the tetragonal Ag2BaGe2(100) surface [I4/mmm, No. 139] (4.6 Å thick film) was studied in r2SCAN+SOC, where its WF equals 3.34 eV.
The (101) surface of Au2Zn2In [I4/mmm] (10.7 Å film) was studied in DFT (PBEsol), where its WF equals 4.34 eV.
Within r2SCAN meta-GGA, As incorporated on the Te sublattice (As_Te) (site 2 of 3) in a sheet of Bi2Te3 (bismuth telluride) (substituted fraction x = 1/18) is found to have a WF of 5.35 eV.
Within r2SCAN meta-GGA, the monoclinic CoPTe(110) surface [P2_1/c, No. 14] (12.2 Å thick film) is found to have a WF of 4.56 eV.
Within r2SCAN meta-GGA, the orthorhombic Ga2NiSc(001) surface [Cmcm, No. 63] (9.6 Å thick film) is found to have a WF of 4.34 eV.
A neutral Se vacancy in a sheet of SbSe2 (48-atom cell) was studied in r2SCAN meta-GGA, where its WF equals 5.38 eV.
The (100) surface of ZrPd2Al5 [I4/mmm] (4.1 Å film) was studied in r2SCAN+D3(BJ)-ATM, where its WF equals 4.36 eV.
Within BEEF-vdW, a (100)-oriented slab of Rh2Zr (approximately 11 Å thick) is found to have a WF of 4.09 eV.
The (100) surface of BaLaSi2 [Cmcm] (6.8 Å film) was studied in r2SCAN+rVV10, where its WF equals 3.13 eV.
the monoclinic Au3In2Pd2(100) surface [C2/m, No. 12] (8.6 Å thick film) was studied in r2SCAN meta-GGA, where its WF equals 4.58 eV.
Within r2SCAN meta-GGA, the tetragonal Ag3Hf(100) surface [P4/nmm, No. 129] (9.6 Å thick film) is found to have a WF of 3.71 eV.
The (010) surface of Pb5CdS6 [C2/m] (6.2 Å film) was studied in BEEF-vdW (remark: doubtful), where its WF equals 4.51 eV.
The (110) surface of CrRu5Al4 [P4/mmm] (6.3 Å film) was studied in r2SCAN+rVV10 (remark: doubtful), where its WF equals 4.85 eV.
Within HISS, an ultrathin sheet of trigonal Pd2SSeTe2 [P3m1, No. 156] (number of layers: 2) (remark: doubtful) is found to have a WF of 6.50 eV.
the tetragonal Al2Ga2Yb(100) surface [I4/mmm, No. 139] (8.3 Å thick film) was studied in r2SCAN+SOC, where its WF equals 4.25 eV.
Within DFT (PBEsol), the trigonal BaO6Ru2(11-20) surface [P-31m, No. 162] (7.9 Å thick film) is found to have a WF of 4.99 eV.
The (100) surface of TiNi5Cu2 [I4/mmm] (3.6 Å film) was studied in r2SCAN meta-GGA, where its WF equals 4.72 eV.
Within HSE06 hybrid DFT, the orthorhombic BRu3(110) surface [Cmcm, No. 63] (8.0 Å thick film) is found to have a WF of 4.31 eV.
The (110) surface of V3PN [Cmcm] (11.7 Å film) was studied in r2SCAN meta-GGA, where its WF equals 3.92 eV.
Within HISS, the tetragonal Mo6W(001) surface [I4/mmm, No. 139] (11.0 Å thick film) is found to have a WF of 3.59 eV.
Within HISS, the hexagonal AgAlCo2(11-20) surface [P-6m2, No. 187] (4.0 Å thick film) is found to have a WF of 4.29 eV.
A (10-10) film of TaCrGe (about 12 Å thick (on the ordered crystal's own axes), with Zr for the outermost Ta) was studied in HISS (remark: doubtful), where its WF equals 3.98 eV.
Within HSE06 hybrid DFT, the monoclinic Fe2Ir5Ni2(110) surface [C2/m, No. 12] (10.6 Å thick film) (remark: not the ground state) is found to have a WF of 4.66 eV.
the tetragonal B2Cr3(101) surface [P4/mbm, No. 127] (8.9 Å thick film) was studied in HISS, where its WF equals 4.22 eV.